Computed values

With r2SCAN+rVV10, we obtain for Ag2ZnSnS3 in Pm a net spin moment of 0.00 Bohr magnetons per atom.
With r²SCAN, we obtain for Sr₂Th₄H₁₃ in P4mm a net spin moment of 0.00 Bohr magnetons per atom.
Calculations on HfVB₄ in Pbam with r²SCAN yield a net spin moment of 0.00 Bohr magnetons per atom.
With r2SCAN+rVV10, we obtain for La2AlSe5 in Cm a formation energy per atom of -1.81 eV/atom.
With r²SCAN, we obtain for Mn₂IrAl in Pm a formation energy per atom of -0.48 eV/atom.
Calculations on CoTcO₃ in R3̄ with r²SCAN yield a site magnetic moment (max.) of 2.45 μB, a spontaneous magnetization of 0.00 T and a lowest energy among non-FM spin configurations, referenced to FM of -195.1 meV per magnetic atom.
Calculations on LaCuZrN₂ in P2₁/m with r²SCAN yield an atomic volume of 14.3 Å3/atom.
Calculations on Ca₃Ga₃As₄ in P2₁/m with r²SCAN yield a formation energy per atom of -0.93 eV/atom.
With r2SCAN+rVV10, we obtain for Zr₂TiO₆ in P2₁/c an atomic volume of 11.2 Å3/atom.
With r²SCAN, we obtain for Ga₃Ge₂ in Cmce an atomic volume of 20.5 Å3/atom.
Calculations on Ba2Sb2Te5 in P21 with HSEsol (remark: the crystal is unstable) yield a −ΔE_rxn for O₂ uptake of 5.06 eV per molecule.
Calculations on Mg3Sb2As4 in C2/m with r2SCAN+rVV10 yield a crystallographic density Dx of 4.24 g/cm^3, an energy relative to competing phases of 89 meV atom⁻¹ and a cohesive energy (E_coh) of 2.95 eV/atom.
Calculations on ZrV₂O₄ in P4₁22 with r2SCAN+U yield a shear modulus G of 68 GPa and a modulus of elasticity of 176 GPa.
Calculations on MnRhZrO₅ in R3m with r2SCAN+U yield a formation energy per atom of -2.13 eV/atom.
Calculations on Ti₃Nb₂Mn₆Sn in P3̄m1 with r²SCAN yield a crystallographic density Dx of 6.90 g/cm^3, a cohesive energy (E_coh) of 4.22 eV/atom and a DOS(EF) of 0.78 per eV per atom.
With r²SCAN, we obtain for BaTaAg in P63/mmc a net spin moment of 0.00 Bohr magnetons per atom.
Calculations on the (110) face of NaCaP in P4/nmm with r²SCAN yield an ionization energy of 3.09 eV.
Calculations on aluminium orthophosphate in Fddd with HSE yield a calculated band-gap energy of 7.42 eV. Experimentally, AlPO4 (phase not stated) has an optical gap of 8.1 eV.
With r²SCAN, we obtain for the (112) face of Mn₄Ir₃Al in I4̄m2 a work function Φ of 4.35 eV.
Calculations on fingerite (Cu₁₁V₆O₂₆) with r2SCAN+U yield a bulk modulus B0 of 79 GPa.
Calculations on FeCoGa₂ in P4/mmm with r2SCAN+DMFT at 600 K with a fixed double counting, paramagnetic yield an Eg (DMFT, paramagnetic) of 0.0 eV, a largest single-axis instantaneous local moment from dynamical mean-field theory of 1.83 μB and a largest long-lived local moment along one axis in paramagnetic DMFT of 0.57 μB.
With r2SCAN+U, we obtain for AuCrF₃ in P1̄ (remark: the magnetic order is undecided) a site magnetic moment (max.) of 2.51 μB, a spontaneous magnetization of 0.01 T, an abs((N_↑ − N_↓)/(N_↑ + N_↓)) at EF of 12 % and a lowest energy among non-FM spin configurations, referenced to FM of -5 meV per magnetic atom.
With r²SCAN, we obtain for LaY₂GaO₆ in P2₁ a calculated smallest valence-to-conduction band separation at the same k-point of 4.27 eV.
With r2SCAN+U, we obtain for Mg₄VO₅ in C2/m a net spin moment of 0.00 Bohr magnetons per atom.